(101)-oriented alpha-cristobalite SiO2 with a silanol number of 4.9 OH/nm2 (all single silanols), reaction O-H* + AsCl3 → O-AsCl2* + HCl (first ligand exchange), 1.63 nm² cell | r²SCAN+rVV10 | H-Cl distance at the transition state (a bond that the reaction forms) 2.42 Å | As-O distance at the transition state (a bond that the reaction forms) 2.17 Å | O-H distance at the transition state (a bond that the reaction breaks) 0.98 Å | As-Cl distance at the transition state (a bond that the reaction breaks) 2.44 Å